Calculated properties

formula	symmetry	case	theory	remark	r2SCAN+U Boltzmann-transport lattice thermal conductivity κl along the highest-κ direction at 600 K [W/m·K]	average κL at 600 K without isotope scattering (r2SCAN+U, phonon BTE) [W/m·K]	a-axis lattice thermal conductivity κ_lat at 600 K (r2SCAN+U, phonon BTE) [W/m·K]	b-axis κL at 600 K from the phonon BTE with r2SCAN+U [W/m·K]	phonon thermal conductivity in the c direction at 600 K from the BTE with r2SCAN+U force constants [W/m·K]
V2SiO4	Fd-3m	temperature: 600	r²SCAN+U	without scattering by spins	15.07	15.08	15.07	15.07	15.07